formula & symmetry & theory & average distance d_avg from Se to the 4 nearest atoms [Å] & average distance d_avg from Te to the 4 nearest atoms [Å] \\
\hline
ordered Mg0.5Zn0.5Te0.875Se0.125 & Pm & PBE & 2.585 & 2.748 \\